We ran r2SCAN+rVV10 on the (110) face of zinc-blende indium arsenide and found that its E_surf is 0.7 J m⁻². When the (110) surface of InAs (F-43m) is measured, the surface energy is 0.43 J/m² (single crystal, (110) face, indentation).
We ran r²SCAN on defect chalcopyrite Al2CdTe4 and found that its density ρ is 4.85 g/cm3, its energy above the convex hull of competing phases is -22 meV per atom and its cohesive energy of the solid is 3.06 eV/atom. Experiment gives it a density of 5.1 g/cm³ (defect chalcopyrite (uncertain)).
When monoclinic Br2ClINb in C2/m is calculated with r2SCAN+rVV10, the density ρ is 4.59 g/cm3, the energy above the convex hull of competing phases is 22 meV per atom and the cohesive energy of the solid is 3.54 eV/atom.
When monoclinic Sc5Se5Si in Cm is calculated with r²SCAN, the optical transmission window width above the lowest-energy plasmon is 0.12 eV, the photon-energy span of the hyperbolic band is 0.00 eV, the chroma in the L*a*b* color space is 5, the lightness index L* is 63.5, the a* value is -2 and the CIELAB b* is 4.